{"compound": "monoclinic HfO2", "space_group": "P21/c", "system": "Zr on Hf's site next to a vacancy of O, on the O site with 4 Hf neighbours at a mean 2.20 Å, net spin 0 μB at charge 0 and 1 μB at charge -1", "method": "HSE06", "remark": "the host also self-traps holes; such energies were too low in their lab check", "vertical PL energy, valence band hole captured by the defect at q = -1 [eV]": 4.36}
{"compound": "diamond cubic Si", "space_group": "Fd-3m", "system": "Ge on Si's site next to a vacancy of Si, net spin 0 μB at charge +2 and 1 μB at charge +1", "method": "HISS", "remark": "such values missed their lab check", "E_em^vert (e⁻ capture, initial q = +2) [eV]": 1.13, "E_abs for electron photoemission to the conduction band from q = +1 (vertical) [eV]": 1.34, "vertical PL energy, valence band hole captured by the defect at q = +1 [eV]": 0.08, "vertical absorption energy for exciting a valence band electron to the defect at charge +2 [eV]": 0.29}